Calculated properties

crystal	space group	system	theory	remark	result
cubic NiSi2 (nickel disilicide)	Fm-3m	one H atom captured by the Ni monovacancy, H next to 2 Si, including the vacancy's formation, H taken from H2 gas, removed Ni referred to the pure element	RPBE on rescaled r2SCAN geometries	not checked against measurements	solution energy without ZPE correction 3.20 eV; ZPE-corrected solution energy (ZPE from r2SCAN) 3.23 eV
amorphous Si4O5N2 with one added Co atom	-	charge 0, mean over cells' lowest sites	DD-PBE0 on r2SCAN geometries	not checked against measurements; a learned potential made the glass; charge or spin leaves the guest in some cells; an electronic state is unsure	solution energy referenced to the isolated Co atom -1.55 eV
amorphous HfSiO4 with one added Au atom	-	charge -1, Fermi level at mid-gap, mean over cells' lowest sites	r2SCAN+rVV10 on r2SCAN geometries	not checked against measurements; a learned potential made the glass	E_sol (ref. bulk Au) 2.01 eV; solution energy referenced to the isolated Au atom -1.81 eV
NbN	P-6m2	O trapped at a vacancy of Nb, O next to 2 Nb and 4 N, including the vacancy's formation, O taken from O2 gas, removed Nb referred to the pure element	RPBE on rescaled r2SCAN geometries	not checked against measurements	solution energy without ZPE correction 2.81 eV; ZPE-corrected solution energy (ZPE from r2SCAN) 2.87 eV
orthorhombic MoN (molybdenum mononitride)	Pnma	F_i center, most stable site, F next to 3 Mo and 4 N, host N displaced off the lattice sites, F taken from F2 gas	RPBE on rescaled r2SCAN geometries	not checked against measurements; the defect's cell may have distorted, which slightly raises its energy	solution energy without ZPE correction 2.06 eV; ZPE-corrected solution energy (ZPE from r2SCAN) 2.12 eV
amorphous HfO2 with one added In atom	-	charge +1, Fermi level at mid-gap, mean over cells' lowest sites	HSE06 on r2SCAN geometries	not checked against measurements; a learned potential made the glass	solution energy referenced to the isolated In atom -1.08 eV
cubic V (vanadium)	Im-3m	B_i center, most stable site, B next to 6 V, B taken from B2H6 with release of H2	RPBE on rescaled r2SCAN geometries	the same calculation in r2SCAN missed its lab check on heats of solution; run without spin, though r2SCAN would give the crystal moments	solution energy without ZPE correction 0.29 eV; ZPE-corrected solution energy (ZPE from r2SCAN) -0.03 eV
RuTi	Pm-3m	Y on Ru's site	RPBE on r2SCAN geometries	not checked against measurements; may not be converged with the cell's size	solution energy of Y relative to bulk Y and bulk Ru 4.22 eV